When LaLuTeO$_{6}$ (space group No. 19) is calculated with r²SCAN, the area-averaged γ of the equilibrium crystal shape (ECS) is 1.16 J/m^2, the proportion of the equilibrium particle surface occupied by the dominant facet type is 29 %, the ECS flatness is 1.04, the Wulff shape elongation is 1.01, the Wulff shape sphericity Ψ is 0.95 and the E$_{form}$ (5 nm NP) is -2.619 eV atom⁻¹.